DFT results

[DFT-r2SCAN] ScPtGa in P-6m2, No. 187, Mg_Sc defect, substituted fraction x = 1/12 (remark: doubtful): substitutional energy = 1.29 eV
[DFT-r2SCAN] CuCd6InO8 in P-42m, No. 111, Na_Cd defect (site 3 of 3), substituted fraction x = 1/12: cell length a = 5.020 Å, c = 9.923 Å, mean dopant-site bond length (CN = 4) = 2.301 Å, ΔV/V (per-atom volumes) = 0.520 %
[OFR2] In5As2Sb3 in C2/m, No. 12, neutral O_i defect, relative to the pure elements, supercell of 30 atoms (remark: doubtful: it includes the strain energy of another functional's geometry): energy of formation = -1.72 eV
[HSE03] Hf9In2Ga25 in I4/mmm, far pair: average DOS within approximately ±0.4 eV of the Fermi level = 0.233 states/eV per atom
[DFT-r2SCAN] Ta2Mn (001) in I4/mmm, No. 139, thickness t = 9.7 Å: average DOS within approximately ±0.2 eV of the Fermi level = 0.917 states/eV per atom
[DFT-PBEsol] CaScSb in I4/mmm, No. 139, neutral Sb_Ca defect, supercell size: 30 atoms: average displacement of first-nearest-neighbor atoms away from the defect site = 0.075 Å, largest atomic shift in the host crystal = 0.183 Å
[PET-OMat-S (machine-learned potential)] W4Cr9 in R-3m, No. 166: atomic volume = 13.1 Å3/atom
[DFT (LDA)] AlB2-type thorium disilicide (10-11), thickness t = 10.7 Å (remark: doubtful): average DOS within approximately ±0.2 eV of the Fermi level = 0.700 states/eV per atom
[DFT-r2SCAN] TiVC in I-4m2, (100) surface, 4.1 Å film: E_vac − E_CBM = 3.61 eV
[DFT-r2SCAN] MgZn2SSe2 (010) in Imm2, No. 44, thickness t = 10.0 Å: E_vac − E_CBM = 3.52 eV
[DFT-r2SCAN] ScPd7As2 in I4/mmm: E_form = -0.62 eV atom⁻¹
[PET-OMat-S (machine-learned potential)] GaAl3As2Sb2 in Cm: atomic volume = 26.8 Å3/atom
[DFT-HSE06] GaAl3BAs5 in R3m, No. 160: computed Eg = 0.84 eV
[DFT-r2SCAN] Cs3Rb2CuBiSb in R3m: G_VRH = 6.55 GPa, Hill-averaged Young's modulus = 17.06 GPa, enthalpy of mixing ΔH_mix from the R-3m end members Cs3Rb2CuSb2 and Cs3Rb2CuBi2 = 0.406 meV per atom, Poisson's ratio from the Hill-averaged bulk and shear moduli = 0.302, vL (polycrystal) = 2.236 km/s, S-wave velocity of the polycrystalline material = 1.191 km/s
[DFT-r2SCAN] MgCdZn4O6 (100) in C2/m, No. 12, thickness t = 6.5 Å: surface energy σ = 1.03 J m⁻²
[SevenNet-0 (machine-learned potential)] Au5Ni4 in I4/mmm, No. 139 (remark: doubtful: it relaxed to a cell whose proportions differ from the given one's by over 8%): compression modulus = 153 GPa